Computed values

Compound & Symmetry & System & Method & Remark & Formation energy [eV/atom] & measured \\
\hline
Al1 In1 N6 Sc4 & No. 12 & - & PET-OMat-S (machine-learned potential) & - & -1.41 & - \\
Cl6 Fe1 Ru1 & No. 146 & sheet, layer number N = 1 & rev-vdW-DF2 & - & -0.71 & - \\
NiIrSi2 & Pmn21 & - & r2SCAN+rVV10 & doubtful: it includes the strain energy of another functional's geometry & -0.65 & - \\
ordered Mg₀.₅Zn₀.₅Al₂Se₄ & No. 216 & - & DFT (PBEsol) & - & -0.87 & - \\
B2 MgLa & - & - & DFT (PBE) & - & -0.12 & formation enthalpy = -4.3 kcal/mol (298 K) \\
Pb6 S5 Se1 & No. 12 & - & DFT (PBEsol) & - & -0.55 & - \\
In1 O7 Sc1 Si2 & No. 5 & - & DFT-LDA & - & -3.00 & - \\
S1 Sb2 Se1 Te1 & No. 160 & sheet, layer number N = 1 & PBE+D3(BJ) & - & -0.16 & - \\
SnCuO2 & P4mm & sheet, 1 layer & MACE-MPA-0 (machine-learned potential) & doubtful: it includes the strain energy of another functional's geometry & -0.96 & - \\
C2 N6 Nb4 Ta3 V1 & No. 8 & - & MACE-MPA-0 (machine-learned potential) & - & -0.81 & - \\
Mg6P2SbAs & C2/m & - & DFT (PBEsol) & - & -0.40 & - \\
ordered AlP₀.₂₅As₀.₇₅ & No. 38 & - & DFT (PBEsol) & - & -0.46 & - \\